DFT results

rock-salt MgSe (Fm-3m) / PBEsol+D3 / volume 20.2 Å^3/atom